{"formula": "monoclinic HfO2", "sg": "P21/c", "case": "N on O's site, on the O site with 3 Hf neighbours at a mean 2.08 Å, net spin 1 μB at charge +2 and 0 μB at charge +1, in a metastable form at charge +2", "xc": "HSE06 hybrid DFT", "remark": "one charge is never the lowest (negative U); such barriers missed their lab check, and real ones can be far lower", "Eb,n (classical, CC diagram, q = +2 before capture) [eV]": 1.65, "Marcus barrier for electron capture in charge state +2 [eV]": 1.45}